DFT results

With a mean-field microkinetic model on optB88-vdW//rev-vdW-DF2 (worse than guessing on published processes), we obtain for thermal (plasma-free) ALD of Ir on Ir(111), Ir(acac)(CO)2 + H2O chemistry (doses: 10 Pa for 2 s then 100 Pa for 10 s, with 5 s purges, acac: acetylacetonate) (remark: this model missed its lab check; the model has no sink for the precursor's carbon, so any that stays limits growth; self-limited growth) a net Ir growth per cycle (300 °C) of 3.8 atoms/nm². With TASK on r2SCAN geometries, we obtain for ZnO (P63mc) at a doping level of 1.2×10²¹ cm⁻³ (2.78% substitution of Zn by Sr) (periodic array of neutral dopants, at the undoped r2SCAN lattice, no spin-orbit coupling) (remark: not checked against measurements) a band velocity relative to the undoped band's (corrected for the array's band folding, conduction band, at the level that one electron per dopant would reach) of 1, a spectral weight kept by the unfolded band (conduction band, at the level that one electron per dopant would reach) of 94 %, a share of the band on Sr (conduction band, at the level that one electron per dopant would reach) of 0.4 % and a share of the band on the replaced atom before doping (conduction band, at the level that one electron per dopant would reach) of 1.2 %.